First-principles data

Crystal  Space group  Theory  Result
Sr₄SbAs₂  I-42d, No. 122  r2SCAN+rVV10  mean atoms-in-molecules (AIM) charge on Sr 1.38 e; mean atoms-in-molecules (AIM) charge on Sb -1.77 e; mean atoms-in-molecules (AIM) charge on As -1.86 e
Y₂RuGeSi  C2/m, No. 12  r²SCAN  elastic stiffness constant C46 -1.7 GPa
Na2Mg3(SO4)3(OH)2·4H2O  Cmc21  r²SCAN  elastic stiffness constant C11 11.3 GPa; elastic stiffness constant C12 4.1 GPa; elastic stiffness constant C13 8.5 GPa; elastic stiffness constant C22 52.8 GPa; elastic stiffness constant C23 16.6 GPa; elastic stiffness constant C33 83.2 GPa
Ti3IrO  Cmcm  r²SCAN  Ti 3d PDOS at EF (states/eV/Ti atom) 0.89; Ir 5d PDOS at EF (states/eV/Ir atom) 0.35; O 2p PDOS at EF (states/eV/O atom) 0.055